First-principles data

optB86b-vdW predicts that a Nb-for-Ge substitution (Nb_Ge) in rutile germanium dioxide in #136 (site fraction 1/8) has a total spin moment m_s of the cell of 0.969 μB and a maximum spin magnetic moment on a single atom of 0.688 μB.